MnFeCo4Ge2 (space group #123) | DFT-r2SCAN | volume 12 Å³/atom
Li2AuCl3 (space group #166), compare: mixture | PBE against the same mixture | energy in PBE above the mixture of its competing phases 17 meV per atom
Rb2HgPdF6 (space group #225) | DFT-r2SCAN | volume 17 Å³/atom
LaRu4Bi12 (space group Im-3) | DFT-r2SCAN | density 11.03 g/cm³ | energy above competing phases 58 meV/atom | cohesive energy 3.42 eV/atom | states at Fermi level 0.58 per eV per atom